DFT results

* NbOS, two-dimensional (2D) nanosheet, biaxially strained in plane by +2.4%: GGA-PBEsol (remark: doubtful) vacuum work function 6.09 eV
* Ca₃GeS (Imma), uniaxially strained by -4.5% along [010], zero transverse strain: HSE06@PBE calculated E_gap 1.01 eV